DFT results

substitutional hydrogen on an oxygen site, H_O, in amorphous indium gallium zinc oxide (In:Ga:Zn = 1:4:1), mean over 3 sites with 1 In + 2 Ga around the site by HSE06 hybrid DFT (remark: a learned potential made the glass; not checked against measurements) => lowest barrier for a single H hop between metal atoms, charge state +1 2.17 eV
hydrogen interstitial (H_i) in low-density amorphous InGaZnO$_4$, density 4.75 g/cc, mean over sites by DD-PBE0 (remark: a learned potential made the glass; not checked against measurements) => minimum single-hop proton migration barrier to another O, q = +1 0.81 eV
substitutional hydrogen on an oxygen site, H_O, in amorphous indium gallium zinc oxide (In:Ga:Zn = 5:1:3), mean over sites by HISS (remark: a learned potential made the glass; not checked against measurements; in r2SCAN it would probably ionise first at some sites) => lowest barrier for a single H hop between metal atoms, charge state +1 1.88 eV, E$_a$,min of the single hop from H on metal to hydroxyl, q = +1 1.56 eV
an O vacancy holding one H in amorphous In-Ga-Zn oxide (In:Ga:Zn = 1:2:1), mean over 7 sites with 1 In + 2 Ga around the site by HSE06 hybrid DFT (remark: a learned potential made the glass; not checked against measurements; in r2SCAN it would probably ionise first at some sites) => E$_a$,min of the single hop from H on metal to hydroxyl, q = +1 1.27 eV
oxygen vacancy in amorphous Ga–Zn–O (Ga:Zn = 2:1), mean over sites by DD-PBE0 (remark: a learned potential made the glass; not checked against measurements; in r2SCAN it would probably ionise first at most sites; a larger cell would probably lower r2SCAN's barrier at some sites) => E$_a$,min (single vacancy hop, q = 0) 1.99 eV
substitutional hydrogen on an oxygen site, H_O, in amorphous indium gallium zinc oxide (In:Ga:Zn = 3:2:1), mean over sites by r2SCAN meta-GGA (remark: a learned potential made the glass; not checked against measurements; in r2SCAN it would probably ionise first at some sites) => E$_a$,min of the single hop from H on metal to hydroxyl, q = +1 1.26 eV, lowest barrier for a single H hop between metal atoms, charge state +1 1.60 eV
single H trapped at an O vacancy in amorphous In–Zn–O with an In:Zn cation ratio of 1:1, mean over sites by HSE06 (relaxed in HSE06) (remark: a learned potential made the glass; not checked against measurements; in r2SCAN it would probably ionise first at some sites) => E$_a$,min of the single hop from H on metal to hydroxyl, q = +1 1.23 eV
hydrogen interstitial defect in amorphous In-Ga-Zn oxide of metal composition In:Ga:Zn = 2:2:1, mean over 4 sites with 2 In + 1 Zn around the hydroxyl's O by HSE06 hybrid DFT (remark: a learned potential made the glass; not checked against measurements) => minimum single-hop proton migration barrier to another O, q = +1 0.83 eV